Computed values

Within r2SCAN meta-GGA, MnFeCo4Ge2 in P4/mmm is found to have a density of 8.86 g/cm³, an energy relative to competing phases of -16 meV/atom, a cohesive energy (E_coh) of 4.56 eV/atom and an electronic DOS g(E_F) of 0.20 per eV per atom.
Within r2SCAN meta-GGA, CsAc2Ag5Au in P-6m2 is found to have a density of 8.15 g/cm³, an energy relative to competing phases of 19 meV/atom, a cohesive energy (E_coh) of 3.13 eV/atom and an electronic DOS g(E_F) of 0.72 per eV per atom.
NiCuSb2 in Pnnm was studied in r2SCAN meta-GGA, where its density equals 8.36 g/cm³, its energy relative to competing phases equals 47 meV/atom, its cohesive energy (E_coh) equals 3.51 eV/atom and its electronic DOS g(E_F) equals 0.48 per eV per atom.
Pb3Te4 in R-3m was studied in r2SCAN meta-GGA, where its density equals 7.76 g/cm³, its cohesive energy (E_coh) equals 2.80 eV/atom and its electronic DOS g(E_F) equals 0.854 per eV per atom.
Within r2SCAN meta-GGA, Zr2As3Se in P4/nmm is found to have a density of 6.88 g/cm³, an energy relative to competing phases of 48 meV/atom, a cohesive energy (E_coh) of 4.82 eV/atom and an electronic DOS g(E_F) of 0.32 per eV per atom.
BaMg2(SO4)3 in R-3c was studied in r2SCAN meta-GGA, where its density equals 3.22 g/cm³, its energy relative to competing phases equals 13 meV/atom and its cohesive energy (E_coh) equals 4.88 eV/atom.
ordered Ba0.5Sr0.5Al3 in Pmma was studied in r2SCAN meta-GGA, where its density equals 3.20 g/cm³, its energy relative to competing phases equals 32 meV/atom, its cohesive energy (E_coh) equals 3.43 eV/atom and its electronic DOS g(E_F) equals 0.36 per eV per atom.
ordered SnTe0.25Se0.75 in Pm was studied in vdW-DF-cx, where its density equals 6.32 g/cm³ and its energy relative to competing phases equals 20 meV/atom.
Within DFT-LDA, Ti2Mo5S13 in R3 is found to have a density of 4.97 g/cm³.
Within r2SCAN meta-GGA, Zr2Pt2GaSb in Pmc21 is found to have a density of 11.26 g/cm³, an energy relative to competing phases of 201 meV/atom, a cohesive energy (E_coh) of 5.63 eV/atom and an electronic DOS g(E_F) of 0.56 per eV per atom.
MnCo5Ge2 in P4/mmm was studied in r2SCAN meta-GGA, where its density equals 8.95 g/cm³, its energy relative to competing phases equals 10 meV/atom, its cohesive energy (E_coh) equals 4.46 eV/atom and its electronic DOS g(E_F) equals 0.62 per eV per atom.
Th5O6Se4 in I4/mmm was studied in r2SCAN meta-GGA, where its density equals 9.51 g/cm³, its energy relative to competing phases equals 3 meV/atom and its cohesive energy (E_coh) equals 7.19 eV/atom.